We ran r²SCAN molecular dynamics on the recoil ejection of AlF2 from the surface of a-Al2O3 with F (reconstructed) (kick along the outward normal to the group AlF2 as a whole with ligands that it shared with its neighbours, which has 4 Al-O and 2 F-Al bonds to the surface and whose Al lies 2.99 Å below the highest atom, 1.11 nm² cell at 0 K, one trajectory after a recoil of 22.45 eV) (remark: a learned potential made the glass) and found that its magnetic moment within the AlF2's atomic spheres (at 57.02 fs) is 0.00 μB, its magnetic moment within the AlF2's atomic spheres (at 69.46 fs) is 0.00 μB, its magnetic moment within the AlF2's atomic spheres (at 80.54 fs) is 0.11 μB, its magnetic moment within the AlF2's atomic spheres (at 95.97 fs) is 0.25 μB, its magnetic moment within the AlF2's atomic spheres (at 110.27 fs) is 0.29 μB and its magnetic moment within the AlF2's atomic spheres (at 124.94 fs) is 0.23 μB.